Computed values

Compound  Case  Functional  Length of the new Ge-Cl bond in the product [Å]  Length of the new Ge-H bond in the product [Å]
Ge(111), with one H on each top Ge atom  etch step (*Ge)3GeF + HCl(g) → (*Ge)2GeClF + *GeH (HCl breaking the Ge-Ge back bond), 1.25 nm² cell  r2SCAN+rVV10  2.18  1.55